Calculations on Al2Co5La (I4/mmm, tetragonal) with PET-OMat-S (machine-learned potential) yield a modulus of rigidity (Hill average) of 43.62 GPa, an isotropic Young's modulus in the Voigt–Reuss–Hill (VRH) scheme of 115.9 GPa, a c11 of 184.1 GPa, a c12 of 63.42 GPa, a c13 of 94.57 GPa and a c33 of 142.7 GPa. With PET-OMAD-S (machine-learned potential), we obtain for Al3InSb4 (P-4m2, tetragonal) a modulus of rigidity (Hill average) of 26.42 GPa, an isotropic Young's modulus in the Voigt–Reuss–Hill (VRH) scheme of 67.12 GPa, a c11 of 90.96 GPa, a c12 of 19.94 GPa, a c13 of 36.50 GPa and a c33 of 70.49 GPa. Calculations on Zr2Lu3N4 (P-3m1, trigonal) with PET-OMAD-S (machine-learned potential) yield a modulus of rigidity (Hill average) of 108.9 GPa, an isotropic Young's modulus in the Voigt–Reuss–Hill (VRH) scheme of 271.2 GPa, a c11 of 343.4 GPa, a c12 of 101.0 GPa, a c13 of 95.15 GPa and a c33 of 330.2 GPa. Calculations on W2Hg3ZnO8 (P1, triclinic) with MACE-MPA-0+D3(BJ) (machine-learned potential) yield a modulus of rigidity (Hill average) of 18.43 GPa, an isotropic Young's modulus in the Voigt–Reuss–Hill (VRH) scheme of 48.49 GPa, a maximum zone-centre vibrational frequency of the computational cell of 842.3 cm^-1, an excess enthalpy over a mechanical mixture of C2/c Zn2WO4 and C2/c Hg2WO4 of -37.98 meV atom⁻¹, a Poisson's ratio (Hill) of 0.316 and a v_L (polycrystal) of 2.828 km/s. With PET-MAD-S 1.6 (machine-learned potential), we obtain for LuY5N6 (C2/m, monoclinic) a modulus of rigidity (Hill average) of 124.1 GPa, an isotropic Young's modulus in the Voigt–Reuss–Hill (VRH) scheme of 291.6 GPa, a Poisson's ratio (Hill) of 0.175, a v_L (polycrystal) of 6.851 km/s, a shear sound speed (polycrystalline) of 4.301 km/s and a θ_D^el of 578.0 K. With MACE-MPA-0 (machine-learned potential), we obtain for Ta2TiGe2Si4 (C222, orthorhombic) a modulus of rigidity (Hill average) of 128.9 GPa, an isotropic Young's modulus in the Voigt–Reuss–Hill (VRH) scheme of 317.9 GPa, a Poisson's ratio (Hill) of 0.234, a v_L (polycrystal) of 6.701 km/s, a shear sound speed (polycrystalline) of 3.951 km/s and a θ_D^el of 529.5 K. Calculations on ZnHgCd2Te4 (Pm, monoclinic) with GGA-PBEsol yield a modulus of rigidity (Hill average) of 15.78 GPa, an isotropic Young's modulus in the Voigt–Reuss–Hill (VRH) scheme of 42.19 GPa, a maximum zone-centre vibrational frequency of the computational cell of 165.5 cm^-1, an excess enthalpy over a mechanical mixture of Amm2 Cd3ZnTe4 and Amm2 Hg3ZnTe4 of 1.341 meV atom⁻¹, a Poisson's ratio (Hill) of 0.337 and a v_L (polycrystal) of 3.173 km/s. Calculations on InBN2 (P-4m2) with PET-MAD-S 1.6 (machine-learned potential) yield a modulus of rigidity (Hill average) of 100.6 GPa, an isotropic Young's modulus in the Voigt–Reuss–Hill (VRH) scheme of 262.0 GPa, a c11 of 386.7 GPa, a c12 of 72.41 GPa, a c13 of 164.7 GPa and a c33 of 445.5 GPa. With PET-OMAD-S+D3(BJ) (machine-learned potential), we obtain for CuPS4 (P-1, triclinic) a modulus of rigidity (Hill average) of 8.00 GPa, an isotropic Young's modulus in the Voigt–Reuss–Hill (VRH) scheme of 21.37 GPa and a Poisson's ratio (Hill) of 0.336. With GGA-PBEsol, we obtain for Sn2LiNa3O6 (P1, triclinic) a modulus of rigidity (Hill average) of 26.41 GPa, an isotropic Young's modulus in the Voigt–Reuss–Hill (VRH) scheme of 69.19 GPa, a maximum zone-centre vibrational frequency of the computational cell of 670.1 cm^-1, a Poisson's ratio (Hill) of 0.310, a v_L (polycrystal) of 4.876 km/s and a shear sound speed (polycrystalline) of 2.560 km/s. Calculations on Cd4SSe2Te (P-4m2, tetragonal) with PET-OMAD-S (machine-learned potential) yield a modulus of rigidity (Hill average) of 15.06 GPa, an isotropic Young's modulus in the Voigt–Reuss–Hill (VRH) scheme of 41.07 GPa, a c11 of 76.05 GPa, a c12 of 31.80 GPa, a c13 of 44.15 GPa and a c33 of 59.94 GPa. Calculations on Zr3HfC4 (Pm-3m, cubic) with PET-OMAD-S (machine-learned potential) yield a modulus of rigidity (Hill average) of 143.1 GPa, an isotropic Young's modulus in the Voigt–Reuss–Hill (VRH) scheme of 354.5 GPa, a maximum zone-centre vibrational frequency of the computational cell of 544.6 cm^-1, an excess enthalpy over a mechanical mixture of Fm-3m ZrC and Fm-3m HfC of 3.132 meV atom⁻¹, a Poisson's ratio (Hill) of 0.238 and a v_L (polycrystal) of 7.113 km/s. Calculations on TiZrWN3 (P-6) with MACE-MPA-0 (machine-learned potential) yield a modulus of rigidity (Hill average) of 114.3 GPa, an isotropic Young's modulus in the Voigt–Reuss–Hill (VRH) scheme of 304.5 GPa, a c11 of 468.6 GPa, a c12 of 210.1 GPa, a c13 of 187.4 GPa and a c33 of 637.3 GPa. Calculations on RhVTa2 (P4/mmm, tetragonal) with PET-OMat-S (machine-learned potential) yield a modulus of rigidity (Hill average) of 72.37 GPa, an isotropic Young's modulus in the Voigt–Reuss–Hill (VRH) scheme of 194.8 GPa, a c11 of 291.4 GPa, a c12 of 195.1 GPa, a c13 of 154.4 GPa and a c33 of 308.3 GPa. With PET-OMAD-S (machine-learned potential), we obtain for Au3PtMg4Sb4 (P-43m, cubic) a modulus of rigidity (Hill average) of 31.23 GPa, an isotropic Young's modulus in the Voigt–Reuss–Hill (VRH) scheme of 82.84 GPa, a maximum zone-centre vibrational frequency of the computational cell of 234.6 cm^-1, an excess enthalpy over a mechanical mixture of F-43m MgPtSb and F-43m MgAuSb of -14.45 meV atom⁻¹, a Poisson's ratio (Hill) of 0.326 and a v_L (polycrystal) of 3.736 km/s. Calculations on Pd2K4SO5 (Cm, monoclinic) with SevenNet-l3i5 (machine-learned potential) yield a modulus of rigidity (Hill average) of 18.20 GPa, an isotropic Young's modulus in the Voigt–Reuss–Hill (VRH) scheme of 49.13 GPa, a maximum zone-centre vibrational frequency of the computational cell of 474.9 cm^-1, a Poisson's ratio (Hill) of 0.349, a v_L (polycrystal) of 4.440 km/s and a shear sound speed (polycrystalline) of 2.136 km/s.